Simulation summary

r2SCAN meta-GGA predicts that ZnFe (space group P4/mmm) has an enthalpy of formation of 0.0 eV/atom.
r2SCAN meta-GGA predicts that IrFe4 (space group I4/mmm) has an enthalpy of formation of -0.1 eV/atom.
r2SCAN meta-GGA gives Hf2ScN (space group P2/m) an enthalpy of formation of -1.1 eV/atom.
r2SCAN+rVV10 gives GeMoSe5 (space group R3m) an enthalpy of formation of -0.1 eV/atom.
r2SCAN+rVV10 gives K2TeSe3 (space group P21/c) an enthalpy of formation of -0.8 eV/atom.
r2SCAN+U gives CuMnInO3 (space group R3m) an enthalpy of formation of -1.6 eV/atom.
r2SCAN meta-GGA predicts that Mn3Mo9C4 (space group P63/mmc) has an enthalpy of formation of 0.1 eV/atom.
r2SCAN meta-GGA gives ZnMn3NbZr (space group P-3m1) an enthalpy of formation of -0.1 eV/atom.